Computed values

DFT (PBE) gives Br substituting for Se (site 4 of 4) in Mg5ZnSe6 [Cmmm] (8.33% Br) a unit-cell edge length a of 5.490 Å, a lattice constant b of 16.63 Å, a lattice parameter c of 5.519 Å, an average bond length at the dopant site (6 nearest neighbors) of 2.896 Å and a ΔV/V (per-atom volumes) of 1.808 %.
DFT (PBEsol) gives SiAl7 [P4/mmm] a unit-cell edge length a of 5.741 Å and a lattice parameter c of 3.860 Å.
DFT (PBEsol) gives a Pb_In center in Cu2InGaO4 (copper indium gallium oxide) [P-3m1] (1-in-4 replacement) a unit-cell edge length a of 3.164 Å, a lattice parameter c of 11.62 Å, an average bond length at the dopant site (6 nearest neighbors) of 2.277 Å and a ΔV/V (per-atom volumes) of 2.334 %.
r2SCAN meta-GGA predicts that indium monochloride [Cmcm] has a unit-cell edge length a of 4.291 Å, a lattice parameter c of 4.445 Å, a calculated density of 4.241 g/cm³, an average nearest-neighbor distance of 2.820 Å and a minimum atomic pair distance r_min of 2.820 Å. Experimentally, it has a density of 4.18 g/cm³ (red, 298 K).
DFT (PBEsol) predicts that intermetallic Fe2Co3PdNi2 [Pmmm] has a unit-cell edge length a of 3.549 Å, a lattice constant b of 3.531 Å, a lattice parameter c of 7.132 Å, a calculated density of 9.518 g/cm³, an average nearest-neighbor distance of 2.464 Å and an average distance d_avg from Pd to the 12 nearest atoms of 2.549 Å.
DFT (PBE) gives a Te_I center in Na3Cl2I [P-3m1] (1-in-4 replacement) a unit-cell edge length a of 4.159 Å, a lattice parameter c of 10.59 Å, an average bond length at the dopant site (6 nearest neighbors) of 3.167 Å and a ΔV/V (per-atom volumes) of -0.947 %.
DFT (PBEsol) predicts that S substituting for C (site 2 of 2) in W2C [P-31m] (1 in 9) has a unit-cell edge length a of 5.273 Å, a lattice parameter c of 4.757 Å, an average bond length at the dopant site (6 nearest neighbors) of 2.292 Å and a ΔV/V (per-atom volumes) of 2.975 %.
DFT (PBE) gives a Sb_Ge center (site 2 of 2) in 4H-germanium (1-in-32 replacement) a unit-cell edge length a of 4.114 Å, a lattice parameter c of 13.38 Å, an average bond length at the dopant site (4 nearest neighbors) of 2.678 Å and a ΔV/V (per-atom volumes) of 2.173 %.
r2SCAN meta-GGA predicts that a vanadium dopant on a hafnium site (site 3 of 3) in Zr3Hf3N4O6 [Cm] (dopant: V, 16.7%) has a unit-cell edge length a of 10.48 Å, a lattice constant b of 4.000 Å, a lattice parameter c of 10.59 Å, an average bond length at the dopant site (6 nearest neighbors) of 2.063 Å and a ΔV/V (per-atom volumes) of -1.713 %.
DFT (PBEsol) gives Ta2CrV2N5 (tantalum chromium vanadium nitride) [P3m1] a unit-cell edge length a of 2.815 Å and a lattice parameter c of 13.51 Å.
DFT-LDA gives intermetallic WAl2 [Cmmm] a unit-cell edge length a of 3.651 Å, a lattice constant b of 11.73 Å, a lattice parameter c of 4.111 Å, a calculated density of 8.971 g/cm³, an average nearest-neighbor distance of 2.641 Å and a minimum atomic pair distance r_min of 2.623 Å.
r2SCAN meta-GGA predicts that Zr substituting for Nb (site 2 of 2) in LaYNb2O8 [C2] (25% Zr) has a unit-cell edge length a of 7.247 Å, a lattice constant b of 11.22 Å, a lattice parameter c of 5.186 Å, an average bond length at the dopant site (4 nearest neighbors) of 2.022 Å and a ΔV/V (per-atom volumes) of 0.591 %.
rev-vdW-DF2 predicts that a C_B center in GaBS2 [P-6m2] (doped with 12.5% carbon, biaxially strained by -1.2% in the ordered crystal's own (0001) plane) has a unit-cell edge length a of 3.247 Å, a lattice parameter c of 14.77 Å, a mean nearest-neighbor distance d_NN of the dopant site of 1.556 Å and a ΔV/V (per-atom volumes) of -0.326 %.
r2SCAN+D3(BJ) predicts that rhombohedral antimony(III) iodide has a unit-cell edge length a of 7.447 Å, a lattice parameter c of 20.81 Å, a calculated density of 5.009 g/cm³, an average nearest-neighbor distance of 3.001 Å and an average interlayer distance d of 6.938 Å. As measured, it has a = 7.485, c = 20.93 Å (trigonal (red), AsI3 type, 298 K, X-ray powder diffraction) and a density of 4.85 g/cm³ (299 K).
PBE+D3(BJ) gives a Br_S center (next to 3 W) in NbWS4 (niobium tungsten sulfide) [P-6m2] (1-in-16 replacement) a unit-cell edge length a of 3.227 Å, a lattice parameter c of 11.93 Å, an average bond length at the dopant site (3 nearest neighbors) of 2.601 Å and a ΔV/V (per-atom volumes) of -0.285 %.
r2SCAN meta-GGA gives O substituting for N in NaBa3N [P63/mmc] (1 in 6) a unit-cell edge length a of 8.504 Å, a lattice parameter c of 6.906 Å, an average bond length at the dopant site (6 nearest neighbors) of 2.748 Å and a ΔV/V (per-atom volumes) of -0.846 %.